DFT results

* BaZn$_2$Sn$_2$ [No. 129], r2SCAN structure: r²SCAN+SOC + Boltzmann transport with a constant mean free path (remark: the same calculation in r2SCAN missed its lab check; may not be converged; so anisotropic that a polycrystal's value can lie far from the mean) Hall carrier density at 295 K from the absolute value of the average Hall coefficient 1.07 ×10²² cm⁻³, μ$_H$/λ at 295 K (mean free path λ in nm) 2.35 cm²/Vs
* Pt$_5$ZnAs [No. 123], r2SCAN structure: LAK + Boltzmann transport with a constant mean free path (remark: the same calculation in r2SCAN missed its lab check) Hall carrier density at 295 K from the absolute value of the average Hall coefficient 1.35 ×10²² cm⁻³, μ$_H$/λ at 295 K (mean free path λ in nm) 3.11 cm²/Vs